DFT results

1. cubic SSe<sub>3</sub>Y<sub>3</sub> (space group I4<sub>1</sub>32, cubic), compare: mixture: LDA calculated E<sub>g</sub> (LDA) 0.00 eV
2. pseudobrookite-type CoO<sub>5</sub>Ti<sub>2</sub>, compare: mixture: LDA calculated E<sub>g</sub> (LDA) 0.08 eV